Calculated properties

crystal & symmetry & theory & result \\
\hline
Ga1 Ge1 La1 Zn2 & Imm2 & PET-MAD-S 1.6 (machine-learned potential) & polycrystalline shear modulus in the Voigt-Reuss-Hill approximation 35.33 GPa; aggregate Young's modulus Y (VRH) 91.02 GPa; Voigt-Reuss-Hill Poisson ratio ν$_{VRH}$ 0.288; speed of sound (longitudinal, polycrystalline) 4.107 km/s; polycrystalline transverse sound velocity 2.241 km/s; Debye temperature (elastic) 276.7 K \\
Hg4S3Se & Pmn21 & Stillinger-Weber (force field) & polycrystalline shear modulus in the Voigt-Reuss-Hill approximation 22.73 GPa; aggregate Young's modulus Y (VRH) 60.96 GPa; Voigt-Reuss-Hill Poisson ratio ν$_{VRH}$ 0.341; speed of sound (longitudinal, polycrystalline) 3.462 km/s; polycrystalline transverse sound velocity 1.702 km/s; Debye temperature (elastic) 192.4 K \\
Cs1 Fr1 H2 O2 & Cm & DFT-HSE06 & polycrystalline shear modulus in the Voigt-Reuss-Hill approximation 5.96 GPa; aggregate Young's modulus Y (VRH) 15.06 GPa; excess enthalpy over a mechanical mixture of Cmc21 FrHO and Cmc21 CsHO 1.359 meV per atom; Voigt-Reuss-Hill Poisson ratio ν$_{VRH}$ 0.263; speed of sound (longitudinal, polycrystalline) 1.861 km/s; polycrystalline transverse sound velocity 1.055 km/s \\
CsRb2Ag3AsP & R3m & DFT-r2SCAN & polycrystalline shear modulus in the Voigt-Reuss-Hill approximation 11.19 GPa; aggregate Young's modulus Y (VRH) 29.11 GPa; excess enthalpy over a mechanical mixture of R-3m CsRb$_{2}$Ag$_{3}$As$_{2}$ and R-3m CsRb$_{2}$Ag$_{3}$P$_{2}$ 0.760 meV per atom; Voigt-Reuss-Hill Poisson ratio ν$_{VRH}$ 0.300; speed of sound (longitudinal, polycrystalline) 2.788 km/s; polycrystalline transverse sound velocity 1.490 km/s \\
MgCdHg2S4 & I-42m & DFT-r2SCAN & polycrystalline shear modulus in the Voigt-Reuss-Hill approximation 16.28 GPa; aggregate Young's modulus Y (VRH) 44.74 GPa; C$_{11}$ 71.76 GPa; C$_{12}$ 53.67 GPa; C$_{13}$ 52.95 GPa; C$_{33}$ 69.09 GPa \\
Cr1 Fe1 Pd2 Pt4 & P4/mmm & MACE-MPA-0 (machine-learned potential) & polycrystalline shear modulus in the Voigt-Reuss-Hill approximation 92.36 GPa; aggregate Young's modulus Y (VRH) 242.4 GPa; C$_{11}$ 357.2 GPa; C$_{12}$ 123.1 GPa; C$_{13}$ 169.4 GPa; C$_{33}$ 301.6 GPa \\
Ca4 Ge1 S1 Te4 & I4 & PET-OMAD-S (machine-learned potential) & polycrystalline shear modulus in the Voigt-Reuss-Hill approximation 24.64 GPa; aggregate Young's modulus Y (VRH) 61.49 GPa; C$_{11}$ 93.85 GPa; C$_{12}$ 20.38 GPa; C$_{13}$ 12.72 GPa; C$_{33}$ 87.13 GPa \\
Al1 Pd2 Sb1 Zr2 & I-42d & DFT-r2SCAN & polycrystalline shear modulus in the Voigt-Reuss-Hill approximation 59.86 GPa; aggregate Young's modulus Y (VRH) 155.4 GPa; C$_{11}$ 195.8 GPa; C$_{12}$ 96.08 GPa; C$_{13}$ 94.37 GPa \\